| Crystal | Space group | Case | Functional | Remark | Result |
|---|---|---|---|---|---|
| CaScSb | P4/nmm | neutral Sc vacancy, 24-atom cell, from the pure elements | PET-OMat-S (machine-learned potential) | - | E_form 1.0 eV |
| beta-SrCN₂ | - | (112̄0) surface, 7.9 Å thick layer | r2SCAN | - | ionization energy 4.2 eV |
| TiVPd₄ | C2/m | - | r2SCAN | - | a 4.639 angstrom; lattice constant b 8.422 angstrom; c-axis length 2.815 angstrom; mass density 9.953 g/cc; mean NN distance 2.687 angstrom; mean separation ⟨d⟩ between vanadium and its 12 closest neighbors 2.736 angstrom |
| Sc₅GeTe₄ | I4/m | (1 1 0) surface, 12.9 Å thick layer | HSE06 | - | theoretical bandgap 0.0 eV |
| Al₂Si₂O₇ | P2₁/c | (0 1 0) surface, 9.3 Å thick layer | MS0 | - | ionization energy 8.0 eV |
| Hf₂MnAu₉ | P4/mmm | - | r2SCAN | - | net magnetization 0.4 μB per atom |
| infinite-layer CaCuO₂ | - | Zr dopant on a Ca site (Zr_Ca), sublattice concentration 1/8 | SCAN+rVV10 | - | mean density of states in a window of roughly ±0.4 eV centred on E_F 0.158 states/eV per atom |
| Ti₂WMoS₈ | Pmm2 | neutral S monovacancy (V_S) (next to 2 Mo and 1 Ti), 24-atom host supercell | optB88-vdW | - | mean density of states in a window of roughly ±0.4 eV centred on E_F 0.472 states/eV per atom |
| HfNbMnCo | F4̄3m | neutral Hf on the Mn site (Hf_Mn), 32-atom host supercell | r2SCAN | - | mean density of states in a window of roughly ±0.4 eV centred on E_F 0.612 states/eV per atom; spin polarization P close to the Fermi level 29.53 %; total spin magnetic moment of the cell 8.295 Bohr magnetons; maximum local spin moment 1.362 Bohr magnetons |
| Ir3PtGa4 | P4/mmm | (110) surface, 4.1 Å film | HISS | - | theoretical bandgap 0.0 eV |
| MgRuIrSn | F4̄3m | Sb dopant on a Sn site (Sb_Sn), with 25% antimony | r2SCAN | - | a 6.285 angstrom; mean dopant-site bond length (CN = 8) 2.702 angstrom; ΔV_atom/V_atom -0.296 % |
| MgYAuCu | F4̄3m | (1 1 0) surface, 9.5 Å thick layer | r2SCAN | - | WF 3.2 eV |
| Mo2Se3Te | P2/m | sheet, 1 layer | LDA | doubtful | EA 4.3 eV |
| Bi3SbGa2Te9 | Cm | sheet, 1 layer | r²SCAN+rVV10 | doubtful | EA 4.6 eV |
| rock-salt SnTe | Fm3̄m | Ru dopant on a Sn site (Ru_Sn), sublattice concentration 1/16 | HSE06 | - | theoretical energy gap between occupied and unoccupied states 0.134 eV |
| Ca₂Ni₄AlSi₃ | C222 | Pb dopant on a Si site (Pb_Si) (4-fold site), sublattice concentration 1/9 | r2SCAN | - | mean density of states in a window of roughly ±0.4 eV centred on E_F 0.594 states/eV per atom |
| CaPtSb | Pnma | Si dopant on a Sb site (Si_Sb), sublattice concentration 1/8 | r2SCAN | - | mean density of states in a window of roughly ±0.4 eV centred on E_F 0.367 states/eV per atom |
| Mn3WO6 | R-3 | neutral Mn vacancy, 40-atom cell, from the pure elements | r²SCAN+rVV10 | not the ground state | E_form 2.3 eV |
| In₂AlN₃ | R3 | - | PBEsol | - | theoretical largest energy gap near the Fermi level 0.628 eV; theoretical energy gap between occupied and unoccupied states 0.628 eV |
| TiTaSb | I4/mmm | (1 0 0) surface, 8.0 Å thick layer | HISS | doubtful: it includes the strain energy of another functional's geometry | surface energy 1.8 J m-2 |
| Zr₃Au | P4/mmm | - | MS-B86bl | doubtful | average band velocity magnitude at E_F 2.816 10⁵ m/s |
| YLuO₃ | R3̄ | Sr dopant on an Y site (Sr_Y), sublattice concentration 1/6 | DD-r²SCANH | - | theoretical largest energy gap near the Fermi level 5.663 eV; theoretical energy gap between occupied and unoccupied states 0.837 eV; total spin magnetic moment of the cell 1 Bohr magnetons; maximum local spin moment 0.288 Bohr magnetons |
| Sc₄SnBiN₂ | P6̄m2 | - | r²SCAN+SOC | - | mean density of states in a window of roughly ±0.4 eV centred on E_F 0.437 states/eV per atom |
| Ta3NbC2N2 | P-6m2 | (11-20) surface, 7.4 Å film | HSE06 | - | mean density of states in a window of roughly ±0.2 eV centred on E_F 0.435 states/eV per atom |